niobium trialuminide in I4/mmm (D022 structure, in biaxial tension in (110), equal strains in the plane, free along its normal) was studied in DFT-r2SCAN, where its small-strain biaxial modulus equals 353 GPa.